Computed values

According to PBEsol ΔSCF on r²SCAN+rVV10 geometries, a Cl atom (bonded to Hf, and to Ti of the surface; one of 2 alike) of intact adsorbed HfCp2Cl2 on clean TiN(100) (coverage 0.86 × 10¹⁴ cm⁻²) (remark: its lab check passed, but had no case like this) has a Cl 2p3/2 core-level binding energy relative to E_F (calibrated against one experimental peak) of 199.47 eV.

According to r²SCAN ΔSCF on r²SCAN+rVV10 geometries, a Cl atom (in Cl4Ta; bonded to Ta; accepting an H bond from O) of the adsorbed product of the step O-H* + TaCl5 → O-TaCl4* + HCl on OH-terminated amorphous HfO2 (6.7 OH nm⁻²) (coverage 0.84 × 10¹⁴ cm⁻²) (remark: its lab check passed, but had no case like this; one small patch, and a learned potential made the glass; the product may have lower forms) has a BE(Cl 2p3/2) relative to E_vac of the surface prior to adsorption (single-line experimental calibration) of 202.72 eV.